## H interstitial near where Al$_{2}$SiO$_{5}$ meets the (0001) face of GaN, 2.4 Å into the GaN from interface 2, the N face, (000-1), of GaN against Al2SiO5, bonded to 1 Ga + 1 N at charge +1, bonded to 2 Ga at charge -1
HSE06 results
remark: one site in one model; a metastable level; this method missed its lab check
energy of the 0/-1 transition level relative to the valence-band edge of GaN: 1.87 eV
depth of the (0/-1) level below the GaN conduction band minimum: 1.34 eV
thermodynamic transition level ε(0/-1) relative to the valence band maximum of amorphous Al$_{2}$SiO$_{5}$: 2.82 eV
depth of the (0/-1) defect level below the conduction band edge of amorphous Al$_{2}$SiO$_{5}$: 2.89 eV

## N substituting for O near the interface of Al$_{2}$O$_{3}$ on GaN(0001), z = 1.1 Å into the a-Al$_{2}$O$_{3}$ from interface 1, GaN Ga face (0001) against amorphous Al$_{2}$O$_{3}$, coordinated by 2 Al and 1 Ga
HSE06 results
remark: one site in one model; the glass itself may hold the carrier; includes a wider rearrangement of the stack; its depth differs with its charge; this method missed its lab check
energy of the +2/0 transition level relative to the valence-band edge of GaN: 0.22 eV
depth of the (+2/0) level below the GaN conduction band minimum: 3.00 eV
thermodynamic transition level ε(+2/0) relative to the valence band maximum of amorphous Al$_{2}$O$_{3}$: 0.76 eV
depth of the (+2/0) defect level below the conduction band edge of amorphous Al$_{2}$O$_{3}$: 4.68 eV

## an N vacancy near the interface of Si3N4 on the polar faces of GaN, 3.9 Å into the GaN from interface 1, the Ga face, (0001), of GaN against Si3N4
HSE06 results
remark: one site in one model; a metastable level; this method missed its lab check
energy of the +3/+2 transition level relative to the valence-band edge of GaN: 0.51 eV
energy of the +2/+1 transition level relative to the valence-band edge of GaN: 0.42 eV

## S on N's site with added H near the interface of SiO2 on the polar faces of GaN, 3.9 Å deep in GaN, interface 1, Ga-face (0001) GaN/SiO$_{2}$
TASK results
remark: one site in one model; a metastable level in HSE06; the same calculation in HSE06 missed its lab check
energy of the +2/+1 transition level relative to the valence-band edge of GaN: 2.87 eV
energy of the +1/0 transition level relative to the valence-band edge of GaN: 1.49 eV